Calculated properties

When one impact of a neutral 15 eV Ar atom on hydrogen-terminated silicon (100) in the 2×1 reconstruction (one H at each end of every dimer) (incident along the normal, aimed at a point 0.1 Å from the middle of the widest gap between the top atoms, on a line that passes 1.91 Å from Si 1.2 Å below the top and 0.15 Å from Si 2.5 Å below the top, slab at 0 K, depths below the host's highest atom, negative above it) is calculated with r2SCAN molecular dynamics (remark: one trajectory, not a mean), the rise in potential energy 50.3 fs into the simulation is 9.36 eV, the rise in potential energy 59.1 fs into the simulation is 9.34 eV, the rise in potential energy 142.7 fs into the simulation is 12.64 eV, the rise in potential energy 268.1 fs into the simulation is 10.64 eV, the rise in potential energy 382.5 fs into the simulation is 8.06 eV and the rise in potential energy 448.5 fs into the simulation is 6.32 eV. When one impact of a neutral 25 eV Ar atom on fluorinated (-111) facet of m-HfO2 carrying 18.3 F per nm² (incident at 30° from the normal, on a line that passes 1.72 Å from F 1.0 Å above the top and 1.09 Å from Hf 0.5 Å below the top, slab at 0 K, depths below the host's highest atom, negative above it) is calculated with r2SCAN molecular dynamics (remark: one trajectory, not a mean), the rise in potential energy 227.5 fs into the simulation is 10.94 eV. We ran r2SCAN molecular dynamics on the recoil ejection of OH from the surface of chlorinated α-Al2O3(0001), with 5.1 terminal Cl and 5.1 bridging OH per nm² (kick along the outward normal to the group OH as a whole, which has 3 O-Al bonds to the surface and whose O lies 2.63 Å below the highest atom, 1.37 nm² cell at 0 K, one trajectory after a recoil of 10.66 eV) and found that its rise in potential energy 63.67 fs into the simulation is 8.37 eV, its rise in potential energy 78.91 fs into the simulation is 8.19 eV and its rise in potential energy 94.5 fs into the simulation is 8.36 eV. We ran r2SCAN molecular dynamics on one impact of a neutral 25 eV Kr atom on bare TiN(100) (incident along the normal, on a line that passes 1.08 Å from N at the top and 1.12 Å from Ti 0.2 Å below the top, slab at 0 K, depths below the host's highest atom, negative above it) (remark: one trajectory, not a mean) and found that its rise in potential energy 51.3 fs into the simulation is 13.11 eV, its rise in potential energy 92.9 fs into the simulation is 18.97 eV, its rise in potential energy 157.5 fs into the simulation is 9.99 eV, its rise in potential energy 174.3 fs into the simulation is 6.54 eV, its rise in potential energy 190.5 fs into the simulation is 6.85 eV and its rise in potential energy 219 fs into the simulation is 6.93 eV.